Calculated properties

At the HSE06 at r²SCAN's lattice level, an O dopant on a N site complexed with a Ge dopant on a Ga site in hexagonal GaN (charge 0, Cs symmetry, local vibrational mode: the only one, in a phonon gap) (remark: its lab check passed, but had no case like this) shows a mode frequency (harmonic) of 355 cm^-1. At the HSE06 ΔSCF on r²SCAN geometries level, an O atom (of a hydroxyl; neighbours In at 2.15 Å (which has 5 O), In at 2.22 Å (5 O), In at 2.44 Å (6 O); H at 0.967 Å; 0.97 Å from the defect) at interstitial H (charge -1; as a hydroxyl; nearest metals In at 2.5 Å, In at 2.5 Å, In at 2.6 Å, In at 2.8 Å and In at 2.8 Å) in amorphous In$_2$O$_3$ (remark: a learned potential made the glass; it may ionize in a larger cell; metals trap two of the electrons, and in HSE06 such forms are almost never as stable as charge +1; includes a lasting rearrangement of the glass; without the cell's charged background, about 0.2 eV higher per unit of positive charge) shows an oxygen 1s core-level binding energy minus its mean value in the film without defects of 1.25 eV.